[CCSD(T)//ωB97X-D3(BJ)] gas-phase dissociative electron attachment e⁻ + B(CH2Ph)Cl2 → B(CH2Ph)Cl⁻ + Cl (remark: not checked against measurements): thermodynamic threshold (T = 0 K) = 4.27 eV
[HSE06 (relaxed in HSE06)] F_O defect in amorphous InGaZnO₄ (remark: a learned potential made the glass; not checked against measurements; a lower hop is often missed; one hop doesn't show how mobile it is; the sites that gave a value needn't be typical): SD of the lowest hop barrier over sites, F hopping at charge +1 = 0.50 eV
[r2SCAN] F on O's site in amorphous In-Ga-Zn oxide (In:Ga:Zn = 1:3:2), at an O site originally bonded to Ga at 1.85 Å, Ga at 1.87 Å, Ga at 1.89 Å (remark: a learned potential made the glass; not checked against measurements; one site in one model; one of its charges may have a lower form; the ion has left its site, so it's more like an interstitial near a neutral vacancy): (+1/−1) CTL below the CBM = -0.38 eV
[HSE06] 4H-silicon carbide [P6₃mc], C-site O complexed with Si on the C site, 4H polytype, charge +1, spin 1/2, on the hexagonal site of C and the quasi-cubic site of C, about Cs symmetry, nucleus: C with 4 Si at 1.87 to 1.88 Å, 1.87 Å from the atom with the most spin (remark: this charge is never the stable one): ¹³C Fermi contact term a = 9.58 MHz, dipolar part of the ¹³C hyperfine interaction, (A∥ − A_iso)/2 = 3.66 MHz, net spin within the atom's Voronoi cell = 0.042 electrons, local s-channel spin population (PAW-sphere projection) = 0.002 electrons, site-projected net spin of p character (PAW sphere) = 0.011 electrons